With GGA-PBEsol, we obtain for a (100) slab of intermetallic WCo2Pt (space group No. 119) (film thickness 9.1 Å) a N(E) within ~0.2 eV of E_F of 1.167 states/eV per atom, a spin polarization around the Fermi energy of -36.88 % and a maximum local spin moment of 1.290 Bohr magnetons.
Calculations on a neutral Mg interstitial in Mg2AgO6I (space group R3) (40-atom cell, from the pure elements) with GGA-PBEsol yield an E_form of -2.96 eV.
Calculations on the indium gallium antimonide InGaSb2 (space group No. 21) with SOGGA yield a N(E) within ~0.4 eV of E_F of 0.437 states/eV per atom.
Calculations on the neodymium iridium silicide NdIrSi3 (space group No. 107) with rVV10+U yield a magnetic moment of 0.61 μB/atom.
Calculations on Co_Pt in intermetallic CePt2 (space group No. 227) (sublattice concentration 1/16) with GGA-PBEsol yield a substitution energy of 0.96 eV.
Calculations on Na_Cu in stannite-type copper zinc germanium selenide (sublattice concentration 1/8) with r2SCAN0 yield a computed energy of the lowest unoccupied state relative to the highest occupied state of 1.904 eV.
With WC, we obtain for neutral Ni_Ag in AgNi2IO6 (space group No. 146) (40-atom cell, μ_i = μ_i(pure element)) (remark: doubtful: it includes the strain energy of another functional's geometry) an E_form of -1.07 eV.
With HSE06 hybrid DFT, we obtain for Hf_Nb in tantalum niobium carbide Ta5NbC6 (space group No. 164) (sublattice concentration 1/4) a substitution energy of -0.82 eV.
Calculations on BaSb2 (space group I41/amd) with MACE-MPA-0 (machine-learned potential) yield a second-order elastic constant C44 of 3.82 GPa, an isotropic Poisson ratio (VRH) of 0.476, an isotropic aggregate V_P of 2.664 km s⁻¹, a S-wave velocity of the polycrystalline material of 0.574 km s⁻¹ and an elastic-constant Debye temperature T_D of 60.48 K.
With r2SCAN meta-GGA, we obtain for neutral La_i in intermetallic La3ScPd12 (space group No. 123) (32 atoms per supercell) a N(E) within ~0.4 eV of E_F of 0.274 states/eV per atom.
Calculations on a 2D slab of HfPt2S3Se3 (space group No. 8) (layer count 3) with rVV10 (remark: doubtful) yield an electron affinity of 5.38 eV.
With r2SCAN meta-GGA, we obtain for neutral V_Mn in rubidium manganese hydride Rb3MnH5 (space group No. 140) (36 atoms per supercell) (remark: not the ground state) a total spin magnetic moment of the cell of 13 Bohr magnetons and a maximum local spin moment of 3.677 Bohr magnetons.
Calculations on Sb_S (site 1 of 2) in gallium aluminum sulfide GaAlS3 (space group No. 155) (sublattice concentration 1/24) with revTPSS (remark: doubtful: it includes the strain energy of another functional's geometry) yield a substitution energy of 3.08 eV.
Calculations on CuSiO3 (copper metasilicate) (space group No. 51) with HSE06 hybrid DFT (remark: not the ground state) yield a computed energy of the lowest unoccupied state relative to the highest occupied state of 3.791 eV and a maximum local spin moment of 0.751 Bohr magnetons.
Calculations on Ra_Rb in α-rubidium azide (sublattice concentration 1/8) with HSE06 hybrid DFT (remark: doubtful: it includes the strain energy of another functional's geometry) yield a substitution energy of 1.18 eV.
With OFR2, we obtain for Ca2Ag (space group I4/mmm) a N(E) within ~0.2 eV of E_F of 0.893 states/eV per atom and a ⟨v_F⟩ of 4.384 10⁵ m/s.